| Crystal | Space group | measured | Method | Result |
|---|---|---|---|---|
| Al3Bi3Mo2Se13 | P312 | - | HSE06+D3 | theoretical minimum direct band gap 1.32 eV; theoretical Eg^SOC 1.05 eV; ρ 6.28 g/cc; E_compound − E_competing phases 100 meV atom⁻¹ |
| CsSi3BP4 | Pbcm | - | hybrid DFT (HSE06) | theoretical minimum direct band gap 2.03 eV; theoretical Eg^SOC 1.92 eV |
| copper(I) perrhenate | P-43m | - | r²SCAN+U+rVV10 | theoretical minimum direct band gap 2.62 eV |
| Ga4Hf3O12 | C2/m | - | hybrid DFT (HSE06) | theoretical minimum direct band gap 5.07 eV |
| LaRhO3 | Pnma | band gap 1.6 eV (perovskite, approximate value) | hybrid DFT (HSE06) | theoretical minimum direct band gap 2.13 eV |
| Hg2InNaS4 | I-42m | - | r²SCAN+rVV10 | theoretical minimum direct band gap 0.97 eV |
| Ga5IrO15Si3 | P-1 | - | hybrid DFT (HSE06) | theoretical minimum direct band gap 3.34 eV; theoretical Eg^SOC 3.13 eV; ρ 5.19 g/cc; E_compound − E_competing phases 46 meV atom⁻¹ |
| La7O16 | C2/m | - | hybrid DFT (HSE06) | theoretical minimum direct band gap 2.03 eV |